First-principles data

r2SCAN+U predicts that NiTeO4 (space group P2_1/c) has a modulus of rigidity (G) of 93 GPa and a Young's modulus E of 235 GPa.

r²SCAN gives K2In7 (space group P-3m1) a modulus of rigidity (G) of 11 GPa and a Young's modulus E of 30 GPa.

r2SCAN+U+rVV10 gives Ca3Mo2O7 (space group Cc) a modulus of rigidity (G) of 67 GPa and a Young's modulus E of 177 GPa.

r²SCAN gives KCo2Se2 (space group I4/mmm) (non-spin-polarized) a modulus of rigidity (G) of 33.5 GPa and a Young's modulus E of 84 GPa.

r²SCAN predicts that MnPt4Cu3 (space group R-3m) has a modulus of rigidity (G) of 78 GPa and a Young's modulus E of 207 GPa.

r2SCAN+rVV10 gives NaReO4 (space group P2_1/c) a modulus of rigidity (G) of 9 GPa and a Young's modulus E of 23 GPa.

r²SCAN predicts that Na2NiH5 (space group P4/nmm) has a modulus of rigidity (G) of 15 GPa and a Young's modulus E of 38 GPa.

r²SCAN predicts that Sc6As5Te (space group C2/m) has a modulus of rigidity (G) of 60 GPa and a Young's modulus E of 147 GPa.

r2SCAN+rVV10 predicts that ZrSeS (space group P3m1) has a modulus of rigidity (G) of 24 GPa and a Young's modulus E of 60 GPa.

r²SCAN gives MgMo3S4 (space group P1) a modulus of rigidity (G) of 46 GPa and a Young's modulus E of 116 GPa.

r²SCAN predicts that MgSnO3 (space group R3c) has a modulus of rigidity (G) of 99 GPa and a Young's modulus E of 250 GPa.

r²SCAN predicts that monoclinic YbNbO4 has a modulus of rigidity (G) of 65 GPa and a Young's modulus E of 171 GPa.

r2SCAN+U gives CuTaO3 (space group R-3c) a modulus of rigidity (G) of 86 GPa and a Young's modulus E of 228 GPa.

r²SCAN predicts that Ca2OsH6 (space group Fm-3m) has a modulus of rigidity (G) of 45 GPa and a Young's modulus E of 109 GPa.

r²SCAN predicts that Ca3Pt4Ge4 (space group Immm) has a modulus of rigidity (G) of 23 GPa and a Young's modulus E of 63 GPa.

Experiment gives Mo2BC (Cmcm) a Young's modulus of 460 GPa (orthorhombic). r²SCAN gives Mo2BC (space group Cmcm) a modulus of rigidity (G) of 196 GPa and a Young's modulus E of 491 GPa.

r2SCAN+rVV10 predicts that PrCoGe2 (space group Cmcm) has a modulus of rigidity (G) of 55 GPa and a Young's modulus E of 140 GPa.

r2SCAN+rVV10 predicts that SrMg2P2 (space group P-3m1) has a modulus of rigidity (G) of 46 GPa and a Young's modulus E of 109 GPa.

r2SCAN+U+rVV10 predicts that Sr2Cu2O5 (space group Pna2_1) has a modulus of rigidity (G) of 25 GPa and a Young's modulus E of 65 GPa.

r²SCAN gives CaCu4In (space group F-43m) a modulus of rigidity (G) of 43 GPa and a Young's modulus E of 112 GPa.

r2SCAN+rVV10 predicts that SnSb2Te3 (space group P-3m1) has a modulus of rigidity (G) of 8 GPa and a Young's modulus E of 22 GPa.

r2SCAN+rVV10 gives ordered Sr0.5Ca0.5CO3 (space group Pmc2_1) a modulus of rigidity (G) of 36 GPa and a Young's modulus E of 93 GPa.

r²SCAN gives BaCoN (space group Pnma) a modulus of rigidity (G) of 23 GPa and a Young's modulus E of 60 GPa.

r²SCAN gives Fe3Ni (space group Cmmm) a modulus of rigidity (G) of 52 GPa and a Young's modulus E of 144 GPa.